Ba2Si [Pnma] by GW (G0W0 from r²SCAN) => calculated VBM–CBM gap 0.3 eV
Al2AuCa(0 0 1) slab [Cmcm], 3.5 Å slab by TM => density of states within about 0.2 eV of the Fermi energy 0.898 states/eV per atom
D022 Pt3V [I4/mmm] by LDA => density of states within about 0.4 eV of the Fermi energy 0.971 states/eV per atom, spin polarization P close to the Fermi level 11.99 %, highest spin magnetic moment among all atomic sites 0.373 μB; vs experimental value: Pt3V (phase not stated): ordered moment = 1 μB (for V, 1.7 K, atomically ordered)
Pb3CdSSe3 [P1], neutral Cd-on-Pb antisite (site 1 of 3), 32-atom cell, from the pure elements by r²SCAN => formation energy 0.1 eV